Simulation summary

crystal	symmetry	system	theory	remark	ballistic conductance ratio G/G$_{clean}$ (same crystallographic direction)
cobalt	No. 194	free-standing (0001) slab, 1.19 nm thick,, 6 atomic layers thick, top surface covered by an ordered oxygen overlayer at 9.6 atoms nm⁻², T = 300 K, current ∥ [11$\bar{2}$0]	RPBE on rescaled PBEsol geometries	not checked against measurements; for the clean film: a lower magnetic state may have been missed	0.752
rhodium metal	No. 225	free-standing (111) slab, 3.08 nm thick,, 14 atomic layers thick, top surface covered by an ordered oxygen overlayer at 8 atoms nm⁻², T = 300 K, current ∥ [10$\bar{1}$]	PBEsol on rescaled r²SCAN geometries	not checked against measurements; for the clean film: functionals differ widely on its moments	0.833
niobium arsenide	No. 109	free-standing (100) slab, 0.69 nm thick,, 4 atomic layers thick, top surface covered by an ordered fluorine overlayer at 2.4 atoms nm⁻², T = 300 K, current ∥ [001]	PBEsol on rescaled r²SCAN geometries	not checked against measurements; a slightly lower magnetic state may exist; for the clean film: a slightly lower magnetic state may exist	0.836
Al3Sc	Pm-3m	free-standing 0.71 nm thick (111) film, 3 atomic layers, with 3.5 H atoms/nm² adsorbed in an ordered layer on the top face, 300 K, current along [1-21]	PBEsol on rescaled r²SCAN geometries	not checked against measurements; for the clean film: very sensitive to the Fermi level	1.28